Simulation summary

According to r2SCAN, tetragonal LaFe$_4$Ga$_8$ (I4/mmm, #139) has a max. atomic-sphere spin moment m$_s$ of 2.41 Bohr magnetons and an energy difference E$_{non}$-AM − E$_{AM}$ between the most stable non-altermagnetic and altermagnetic orders of -19 meV per magnetic atom.
According to r2SCAN, rhombohedral CoIr$_3$ (R$\bar{3}$m, #166) has a 3d orbital population per Co atom (occupied states) of 7.7, an occupied Co 3d band center relative to the Fermi level of -2.65 eV, a 5d orbital population per Ir atom (occupied states) of 7.9 and an occupied Ir 5d band center relative to the Fermi level of -3.90 eV.